First-principles data

Compound & Symmetry & Method & Energy of formation [eV per atom] \\
\hline
hexagonal Eu$_3$Pt$_3$Si$_2$P & P$\bar{6}$2m & r²SCAN+rVV10 & -1.14 \\
CaAuIn2 & Cmcm & r²SCAN & -0.64 \\
rhombohedral LiSn$_2$As$_2$ & R$\bar{3}$m & r²SCAN & -0.29 \\
orthorhombic LaNiSn$_2$ & Cmcm & r²SCAN & -0.70 \\